1. Al6As5P (010) [Cm], 12.1 Å thick film: PBE+D3(BJ) electron affinity 4.16 eV
2. Sn2Ge2SeS7, sheet: HSE06@PBE (remark: doubtful) electron affinity 5.34 eV
3. stishovite (SiO2) [P42/mnm], (001) surface, 6.7 Å film: PW91 electron affinity 4.58 eV; vs experiment: SiO2 (amorphous): electron affinity 0.9 eV (300 K, approximate)
4. In2GaN3 (100) [Cmc21], 15.6 Å thick film: DFT-LDA electron affinity 5.00 eV
5. Cd2SbPO6, sheet: r2SCAN meta-GGA (remark: doubtful) electron affinity 5.75 eV
6. GaS, two-dimensional (2D) nanosheet: DFT (PBE) electron affinity 3.93 eV
7. Al2SeS [R3m], two-dimensional (2D) nanosheet, 2L: PBE0@PBE (remark: doubtful) electron affinity 3.48 eV
8. NbN [I41md], (110) surface, 6.1 Å film: BLYP electron affinity 2.15 eV
9. Pt2S2SeTe [P3m1], two-dimensional (2D) nanosheet, 1-layer-thick film: DFT (PBE) (remark: doubtful) electron affinity 5.06 eV
10. rock salt LiI (001), 5.9 Å thick film: HSE06@PBE electron affinity 1.56 eV; vs experiment: LiI (Fm-3m): electron affinity 1.4 eV
11. ScNbSi2 [Pmn21], (100) surface, 3.7 Å film: DFT (PBEsol) electron affinity 4.13 eV
12. NiGa2Se4 (101) [I-42m], 4.9 Å thick film: DFT (PBE) electron affinity 5.18 eV
13. GeSb2Te4, two-dimensional (2D) nanosheet: DFT (PBEsol) (remark: doubtful) electron affinity 4.20 eV
14. B3 TiC (110), 8.3 Å thick film: DFT (PBEsol) electron affinity 3.40 eV
15. TiGe2O6 (001) [C2], 11.6 Å thick film: DFT (PBEsol) electron affinity 4.80 eV
16. BiSb3SeTe5 [Cm], sheet, 1 layer: DFT-LDA electron affinity 4.62 eV
17. Sn2GeSe6, two-dimensional (2D) nanosheet: r²SCAN+D3(BJ) electron affinity 5.45 eV
18. 3R-MoSe2 [R3m], sheet, 4 layers: rev-vdW-DF2 (remark: doubtful) electron affinity 4.09 eV
19. Sb2SeTe2 [R3m], two-dimensional (2D) nanosheet, 1-layer-thick film: HSEsol (remark: doubtful) electron affinity 4.62 eV
20. GaAlO3 (11-20) [R3c], 4.9 Å thick film: PBE+D3 electron affinity 4.86 eV
21. InAlSb2 [R3m], (11-20) surface, 6.7 Å film: DFT (PBEsol) electron affinity 4.74 eV
22. GeSiCSn [R3m], (11-20) surface, 7.5 Å film: DFT (PBE) electron affinity 4.33 eV
23. rock salt PbSe (110), 8.8 Å thick film: RPBE electron affinity 3.33 eV; vs experiment: PbSe (Fm-3m): electron affinity 4.2 eV
24. AlBN2 (11-20) [P3m1], 8.6 Å thick film: DFT (PBEsol) electron affinity 2.49 eV
25. Si5C3Ge2 (100) [C2], 7.6 Å thick film: DFT (PBE) electron affinity 4.26 eV
26. BiSbSe3 [R3m], sheet, 1 layer: PBE+D3(BJ) (remark: doubtful) electron affinity 4.87 eV
27. SnGe4Se2Te3 [Cm], (010) surface, 6.2 Å film: rSCAN electron affinity 4.30 eV
28. Pt3S2Se4 (010) [Cm], 3.7 Å thick film: DFT (PBE) electron affinity 4.41 eV
29. chalcopyrite CuGaSe2 (110), 3.9 Å thick film: HSE06+D3(BJ) electron affinity 3.30 eV; vs experiment: CuGaSe2 (I-42d): electron affinity 4 eV
30. MgSn2O3 [C2/m], two-dimensional (2D) nanosheet, 2L: PBE+D3 electron affinity 2.87 eV
31. rock salt YN (001), 7.3 Å thick film: DFT-LDA electron affinity 3.26 eV
32. Ge4H, sheet: r2SCAN meta-GGA electron affinity 4.20 eV